Computed values

## Ca₂CuNiO₆ (space group P4/mmm)
GGA-PBEsol results
net magnetization: 0.1 Bohr magnetons per atom

## Na₂MgSn (space group P6₃/mmc), (0001) in-plane biaxial strain of +3%
GGA-PBEsol results
calculated E_gap: 0.0 eV

## γ-titanium aluminide (space group P4/mmm)
GGA-PBE results
density of states N(E) averaged over approximately E_F ± 0.2 eV: 0.916 states/eV per atom
average band velocity magnitude at E_F: 3.642 10⁵ m/s
isotropic shear modulus μ (Hill approximation): 70.49 GPa
VRH-averaged elastic modulus E: 175.6 GPa
Poisson's ratio ν_H in the Hill approximation: 0.245
isotropic aggregate V_P: 7.386 km/s
measured: TiAl (L1_0, P4/mmm): Young's modulus 173 GPa (298 K); TiAl (γ, P4/mmm): shear modulus 70.1 GPa, Poisson's ratio 0.238

## BaCaTi2O6 (space group P4/mmm), +1% uniaxial strain along [110], other dimensions held
B3LYP results
calculated E_gap: 3.5 eV